## Pt2Ni3TiAl6 [Amm2]
PET-OMat-S (machine-learned potential) results
bulk modulus: 149 GPa

## Cu3AuS2 [R32]
PBEsol results
bulk modulus: 71 GPa

## hcp iron [P63/mmc]
SevenNet-0 (machine-learned potential) results
bulk modulus: 172 GPa
experimental value: Fe (Im-3m): bulk modulus = 160 GPa (approximate value)

## LiO2I [Cmcm]
rev-vdW-DF2 results
bulk modulus: 35 GPa

## CaMgAuSi2 [I-4m2]
MACE-MPA-0 (machine-learned potential) results
bulk modulus: 75 GPa

## ScZnBi [I4/mmm]
PET-MAD-S 1.6 (machine-learned potential) results
bulk modulus: 59 GPa

## SbCuTe2 [P21/m]
PET-OMat-S (machine-learned potential) results
bulk modulus: 25 GPa

## FePt6Ag [P4/mmm]
SevenNet-l3i5 (machine-learned potential) results
bulk modulus: 214 GPa

## cobalt titanate [Pnma]
PET-OMat-S (machine-learned potential) results
bulk modulus: 192 GPa

## Sr3Fe2CuO8 [Pmmm]
CHGNet 0.3.0 (machine-learned potential) results
bulk modulus: 107 GPa

## YCuCoP2 [I-4m2]
PET-OMat-S (machine-learned potential) results
bulk modulus: 129 GPa

## C10H6I6N2O2 [P-1]
SevenNet-0+D3(BJ) (machine-learned potential) results
remark: doubtful: it relaxed to a cell whose proportions differ from the given one's by over 8%
bulk modulus: 12 GPa

## Sn2Ge3C [P3m1]
PBEsol results
bulk modulus: 69 GPa

## LaNb2Al4 [I4/mmm]
MACE-MPA-0 (machine-learned potential) results
bulk modulus: 105 GPa

## NaRuS2 [P-3m1]
LDA results
bulk modulus: 78 GPa

## Cs5AgO2Te [P4/mmm]
r2SCAN results
bulk modulus: 19 GPa

## ZrScTi2Ni8In4 [I4/mmm]
PET-OMat-S (machine-learned potential) results
bulk modulus: 136 GPa

## Ba3Ag2P4 [C2/m]
PET-MAD-S 1.6 (machine-learned potential) results
bulk modulus: 54 GPa

## CsNa2Sb [Fm-3m]
PBEsol results
bulk modulus: 19 GPa

## CsKCu2C4 [P4/mmm]
SevenNet-0 (machine-learned potential) results
bulk modulus: 28 GPa

## HfMn2P2 [I4/mmm]
HSEsol results
bulk modulus: 246 GPa

## CaAgAl4Ge2 [R-3m]
PET-OMat-S (machine-learned potential) results
bulk modulus: 62 GPa

## La2RhPdB2N2 [P-4m2]
PBEsol results
bulk modulus: 172 GPa

## A15 V3Pt
HSE06 results
bulk modulus: 250 GPa